- tribarium silicate [I4/mcm], selenium substituting for oxygen (Se_O) (next to 1 Si), 1 in 20: r²SCAN computed largest spacing between adjacent energy levels near the Fermi level 3.977 eV, computed HOMO-LUMO gap 3.977 eV
- YAuOSe [Cmme], H substituting for O, 1 in 8: r²SCAN computed largest spacing between adjacent energy levels near the Fermi level 0.667 eV, computed HOMO-LUMO gap 0.000 eV